{"formula": "a regular In-O bond near the interface of amorphous Al2O3 on bixbyite In2O3(001)", "case": "0.3 Å into the amorphous Al2O3 from interface 1, total charge 0, reaction: In-O + H2 → In-H + H-O", "xc": "HSE06", "remark": "one path at one site in one model; the bonds that change differ from those named; not checked against measurements", "initial-state energy relative to the isolated neutral site and gas-phase H2 [eV]": 1.20, "energy at the top of the minimum-energy path relative to the unreacted neutral site and isolated H2 [eV]": 1.42}
{"formula": "Mo(321) with adsorbed MoF4", "xc": "RPBE//rev-vdW-DF2", "remark": "the same calculation in rev-vdW-DF2 missed its lab check on binding energies; some starts fell apart, so it may be short-lived", "harmonic Gibbs free energy of adsorption at 10 Pa and 200 °C [eV]": -2.08, "harmonic Gibbs free energy of adsorption at 10 Pa and 300 °C [eV]": -1.78, "harmonic Gibbs free energy of adsorption at 10 Pa and 400 °C [eV]": -1.47}